Computed values

## Na2O5Sn2 [P4/mmm, no. 123]
SevenNet-l3i5 (machine-learned potential) results
cell volume per atom: 14.2 Å^3/atom

## C [Fd-3m]
hybrid DFT (HSE06) results
calculated Eg (direct): 7.022 eV
measured: smallest direct gap 7.02 eV (diamond, single crystal, 295 K, reflectance)

## Co3GePtSi3 [R3, no. 146]
PET-OMat-S (machine-learned potential) results
remark: without LO-TO splitting
ω_max(Γ): 380 cm⁻¹

## GeSi5W3 [Fmm2, no. 42], -3% [001] uniaxial strain, lateral dimensions fixed
DFT (r2SCAN) results
σ (uniaxial, tension positive): -19.01 GPa

## LuLaTa2O8 [P2]
DFT-PBE results
remark: doubtful: it includes the strain energy of another functional's geometry
heat of formation: -3.23 eV atom⁻¹

## KCoO2 [I-4], +0.75% biaxial strain in the (001) plane
DFT-PBE results
cell parameter a: 5.808 Å
lattice parameter c: 7.180 Å
theoretical density: 3.567 g/cm³
nearest-neighbor distance averaged over all atoms: 2.080 Å
minimum first-shell distance around K: 2.794 Å
maximum distance from K to its first-shell neighbors: 2.794 Å
measured: unstrained KCoO2 (tetragonal, P4/nmm): density 3.65 g/cm³ (powder, directly measured, not X-ray density)

## Ru11Rh [Pmm2]
DFT-PBE results
theoretical density: 12.21 g/cm³
nearest-neighbor distance averaged over all atoms: 2.646 Å
cell parameter a: 2.722 Å
lattice parameter b: 12.88 Å
lattice parameter c: 4.713 Å
average distance from the Rh site to its 12 nearest neighbors: 2.700 Å

## FeKSe2 [C2/c, no. 15]
DFT (r2SCAN) results
calculated Eg (direct): 1.059 eV

## ReS4Ti [P-6m2, no. 187], 2 GPa
rev-vdW-DF2 results
net magnetization: 0.05 μB/atom

## AlGa2Sb3 [P3m1, no. 156], (0001) biaxial strain, ε = +1.6%
DFT-PBE results
cell volume per atom: 30.9 Å^3/atom

## Cd2IP [P3m1, no. 156], uniaxial [11-20] strain of +1%
DFT (r2SCAN) results
calculated electronic band gap: 0.40 eV

## Pb3SnTe4 [P4/mmm, no. 123], (001) biaxial strain, ε = +1.2%
AM05 results
calculated Eg (direct): 0.416 eV